Simulation summary

[ωB97M-V//ωB97X-D3(BJ)] RuCl3F + HF → RuCl2F2 + HCl (gas-phase protonolysis) (remark: this method missed its lab check on activation energies; the saddle lies below the separated products; a ground state's spin is unsure): activation enthalpy at 298 K (from separated reactants, quintet path) = 33.1 kJ/mol
[HSE06 on r2SCAN geometries] 3.0×10²¹ cm⁻³ Cd-doped SiC (polytype 4H, P63mc, C-site dopant fraction 6.25%), periodic array of neutral dopants, site beside 4 Si (hexagonal), at the undoped r2SCAN lattice, site symmetry 3m, no spin-orbit coupling (remark: not checked against measurements; the structure may be peculiar to so small a cell; another form is close in energy, and other methods may prefer it): computed mean energy of the lowest impurity band in the gap (above the valence band edge) = 0.91 eV, computed bottom of the lowest impurity band in the gap (above the valence band edge) = 0.40 eV, computed top of the lowest impurity band in the gap (above the valence band edge) = 1.16 eV, filling of the lowest impurity band in the gap = 100 %, share on Cd of the lowest impurity band in the gap = 19 %, share on Cd's neighbors of the lowest impurity band in the gap = 32 %
[optB88-vdW//rev-vdW-DF2] the reaction Ta(NH3)Cp(CO)3* → Ta(NH3)Cp(CO)2* + CO* on N-terminated ε-TaN(10-11) (remark: the same calculation in rev-vdW-DF2 missed its lab check; the barrier may be too low, as DFT didn't follow the whole path): activation barrier from the adsorbed reactant = 0.41 eV
[DFT-r2SCAN] Zr on Mo's site in amorphous MoN, mean over sites (remark: a learned potential made the glass): Bader charge of Zr = 1.95 e, Bader volume of Zr = 11.3 Å³, magnetic moment of Zr = 0 μB, distance from Zr to its nearest atom = 2.12 Å
[BEEF-vdW on rescaled rev-vdW-DF2 geometries] H migration toward the interior of RuAl at its Al/Ru-terminated (110) facet, the most weakly bound atom of an adsorbed layer of 10.5 H atoms/nm² (8 per cell), with the others left on the surface, from its most stable site on the surface to that up to 2.15 Å deep (remark: not checked against measurements): overall barrier (without zero-point energy) = 1.06 eV
[RPBE] Co (cobalt) (No. 225), vacancy-trapped argon, ferromagnetic, Ar next to 12 Co: shortest Ar-Co distance = 2.67 Å, distance of Ar from the nearest ideal Co site (a vacated one) = 0.00 Å
[r2SCAN on HSE06 geometries] Si (silicon), selenium–platinum complex (Se_Si–Pt_Si), charge 0, spin 1, about C3v symmetry, nucleus: Pt with 3 Si at 2.31 to 2.32 Å and 1 Se at 2.50 Å, part of the defect and with the most spin (remark: transition-metal guests' couplings missed their lab check; the ground state is unsure; sensitive to the k-mesh; much of the isotropic part may be the PAW potential's error; rough, as it's sensitive to the k-mesh; the orbital term is left out, and may be large; in a test radical the isotropic part was over 25% off the all-electron value): isotropic ¹⁹⁵Pt hyperfine coupling a = -405 MHz
[RPBE] fcc Cu Σ3(111)[1-10] symmetrical tilt grain boundary with Pb solute, one solute atom per 0.66 nm² (remark: the same calculation in r2SCAN missed its lab check): segregation energy from a substitutional site in bulk Cu (negative if bound) (most stable site) = 0.03 eV
[DFT-HSE06] polar orthorhombic hafnia (No. 29), strontium on the hafnium site, net spin 1 μB at charge -1 and 0 μB at charge -2 (remark: one charge is never the lowest (negative U); from an extrapolated curve; such barriers missed their lab check, and real ones can be far lower): Marcus capture barrier (electron capture at charge -1) = 2.21 eV, classical capture barrier from the configuration-coordinate curves (hole capture at charge -2) = 0.00 eV, Marcus capture barrier (hole capture at charge -2) = 0.02 eV
[DFT-r2SCAN] polar orthorhombic (Pca21) HfO2 with Mg on 3.12% of the cation sites and W on 3.12% of the cation sites, stress-free, one quasi-random Hf30MgWO64 cell (remark: not checked against measurements): mean optical permittivity = 4.75
[DFT-r2SCAN] a regular Si-Si bond near the interface of SiO2 on Si0.5Ge0.5(001) strained to Si, 1.6 Å into the Si0.5Ge0.5 from interface 1, total charge 0, reaction: Si-Si + NH3 → Si-NH2 + H-Si (remark: one path at one site in one model; an end point may not be fully relaxed; the start differs between HSE06 and r2SCAN; not checked against measurements): energy of the initial state relative to the neutral site alone and NH3 in the gas = 0.33 eV
[DD-RSH-CAM] Si2CN4 (silicon carbodiimide nitride) (No. 41), iridium on the silicon site (remark: spin-orbit coupling matters here, and is left out; less sure for a partly filled d or f shell): transition level above valence band (+1/0) = 2.02 eV, transition level below conduction band (+1/0) = 5.44 eV, transition level above valence band (0/-1) = 3.35 eV, transition level below conduction band (0/-1) = 4.10 eV, transition level above valence band (-1/-2) = 5.05 eV, transition level below conduction band (-1/-2) = 2.41 eV